Simulation summary

## In6C3TeS2 [Cm]
r²SCAN+D3(BJ) results
remark: doubtful: it includes the strain energy of another functional's geometry
alloy formation enthalpy from the R3m parent compounds In2CTe and In2CS: 8.718 meV per atom